Calculations on a free-standing (011) film of 12 cation layers cut from polar orthorhombic (Pca21) HfO2 (polar axis c, 1×2 cell, with 1 × (O²⁻ added on the positive face and O²⁻ taken off on the negative face) per 74 Å² cell) with r²SCAN+rVV10 (remark: not checked against measurements) yield a polar displacement at the film center normalized to the bulk value (along the bulk polar direction) of 105 %, an in-plane cation–anion polar displacement magnitude δ∥ at the film center of 0.207 Å and a polar displacement of cations relative to anions at the film center, toward the positive surface of 0.219 Å. Calculations on interstitial Si in alpha-quartz SiO2 in P3221 (charge +1, spin 1/2, about C1 symmetry, nucleus: O with 2 Si at 1.59 to 1.60 Å, 3.29 Å from the atom with the most spin) with HSE06 (remark: the state is in doubt) yield a p-projected spin magnetization within the atom's PAW sphere of 0.019 electrons. Calculations on wurtzite GaN with Gd on 4.17% of the cation sites (stress-free, one quasi-random Ga46Gd2N48 cell) with HSE06 (remark: not checked against measurements) yield a longitudinal wave velocity along the c axis at constant electric displacement of 7.75 km/s. With r²SCAN+rVV10//rev-vdW-DF2, we obtain for O3* dissociation to O2* and O* on Ir(111) with 1.2 preadsorbed methylcyclopentadienyl groups per nm² (1.61 nm² cell) (remark: the same calculation in rev-vdW-DF2 missed its lab check on clean surfaces' barriers; no saddle, as the path falls straight to the products; the top lies below the separated reactants or products) a maximum of the proposed path's energy profile (separately adsorbed products set to zero) of 2.23 eV and an apparent activation energy along the proposed path, relative to the reactant in the gas phase of -3.35 eV. Calculations on a nearest-neighbor O_i–Ga_Si pair in 4H-silicon carbide (4H polytype, charge +1, Cs symmetry, local vibrational mode: the 3rd highest of 3, mainly a stretch of Si-O, in a phonon gap) with r²SCAN yield a mode kinetic energy fraction on the defect O of 0.27, a fraction of the mode's kinetic energy on a Si atom 1.69 Å from the defect's O atom of 0.23, a fraction of the mode's kinetic energy on a C atom 1.31 Å from the defect's O atom of 0.08, a mode KE fraction on one nearby C of 0.06 and a polar angle θ of the displacement relative to c (defect O) of 14 degrees. Calculations on the reaction butanal → butanal* (bound by its C and its O) on a-TiO2 (4.1 OH/nm²) (1.46 nm² cell) with r²SCAN+rVV10 (remark: one patch of a glass that a learned potential made) yield a dTS(C–O) of the bond formed in the reaction of 1.80 Å, a dTS(O–Ti) of the bond formed in the reaction of 1.97 Å and a lower limit of the transition-state imaginary frequency of 178 cm^-1. Calculations on the elementary step *NH → *H + *N on the Si-terminated (110) surface of Mo5Si3 with optB88-vdW//rev-vdW-DF2 (remark: not checked against measurements) yield a reaction energy E_rxn, non-interacting separate adsorbates of 0.22 eV. Calculations on an O atom (bonded to 1 In, 1 Ga and 1 Zn; 3.26 Å from the defect) at an O vacancy (charge 0; the missing O was bonded to 1 In, 1 Ga and 2 Zn; nearest metals Zn at 1.5 Å, Ga at 1.7 Å, In at 1.9 Å, Zn at 2.6 Å and Zn at 3.6 Å) in amorphous indium gallium zinc oxide with an atomic ratio of In:Ga:Zn = 2:1:2 with LAK on r²SCAN geometries (remark: such values missed their lab check; a learned potential made the glass) yield a nuclear quadrupole coupling constant C_Q of ¹⁷O of 3.06 MHz. Calculations on HfCl4 adsorbed on Si(100)-(2×1), with one OH and one H on each dimer, and every OH on the same side of the row (1.18 nm² cell) with HSE06-D3(BJ)//r²SCAN+rVV10 (remark: not checked against measurements) yield a molecular adsorption energy (negative if bound) of -1.36 eV. With r²SCAN-D4//ωB97X-D3(BJ), we obtain for gaseous SbH2(OEt) (name: ethoxodihydridoantimony) (remark: not checked against measurements) a vertical ionisation energy (VIE) of 9.45 eV, an adiabatic ionization energy of 8.69 eV, an adiabatic electron affinity (EA_a) of 0.22 eV and an E(neutral) − E(anion) at the anion's equilibrium geometry of 1.56 eV. Calculations on one impact of a neutral 30 eV Ar atom on (0001) plane of graphite (incident along the normal, on a line that passes 0.70 Å from C at the top and 0.72 Å from C at the top, slab at 0 K) with r²SCAN molecular dynamics (remark: one trajectory, not a mean) yield a final Ek(remaining atoms) at t = 262 fs of 12.09 eV, a final potential energy gain after 262 fs of 8.10 eV and an E_diss (damping into the surrounding solid, end of the 262 fs run) of 7.83 eV. Calculations on interstitial oxygen in amorphous In2O3 (at a site where it rests at charge 0 as a peroxide ion, with O bonded to In at 2.13 Å, and O bonded to In at 2.11 Å, In at 2.17 Å, Fermi level at the conduction band minimum, against ½O2) with r²SCAN (remark: a learned potential made the glass; not checked against measurements, and a related check on crystals missed; a single hole may be bound too weakly; one site in one model; includes a lasting rearrangement of the glass) yield a defect formation energy, q = -1 of 0.44 eV. With ωB97M(2)//PBE0-D3(BJ), we obtain for the gas-phase reaction TiCp(OMe)3 + HF → TiF(OMe)3 + CpH (remark: not checked against measurements) an enthalpy of reaction at 298 K of -38.1 kJ mol⁻¹. With r²SCAN, we obtain for H_i defect in amorphous In-Ga-Zn oxide, cation ratio In:Ga:Zn = 2:1:3 (charge -1, as a hydroxyl whose O is bonded to Zn at 1.93 Å, Zn at 2.08 Å, Zn at 2.14 Å, with the next O 1.81 Å from H) (remark: a learned potential made the glass; this method's wavenumbers just missed their lab check) an O-H stretching frequency in the harmonic approximation of 3495 cm^-1, an O-H bond length of 0.976 Å and a net Bader charge of H of 0.59 e. With r²SCAN-D4//ωB97X-D3(BJ), we obtain for cleavage of the SiS–S bond in gas-phase SiS2 (remark: not checked against measurements) a ΔE_diss(0 K) of 3.71 eV. With ωB97X-D3(BJ), we obtain for the gas-phase abstraction SiH3Cl + H → SiH3 + HCl a H-Cl distance (new bond, second product) of 1.28 Å and a Mayer bond order of the new H-Cl bond in the second product of 0.99.